First-principles data

Task: estimate the ωB97M-V//ωB97X-D3(BJ) result for gaseous Zr(MeCp)(OMe) (name: methoxo(methylcyclopentadienyl)zirconium).
Answer: proportion of Zr 5s character in the vertically ionised molecular orbital 51 %, proportion of Zr 4d character in the vertically ionised molecular orbital 44 % and RMS radius of the orbital vacated by vertical ionization 1.9 angstrom

Task: estimate the ωB97M-V//ωB97X-D3(BJ) result for gaseous ZrHCl (name: chlorohydridozirconium).
Answer: proportion of Zr 5s character in the vertically ionised molecular orbital 48 %, proportion of Zr 4d character in the vertically ionised molecular orbital 45 %, fraction of the vertically ionized orbital outside the occupied free-atom shells 5 % and RMS radius of the orbital vacated by vertical ionization 1.8 angstrom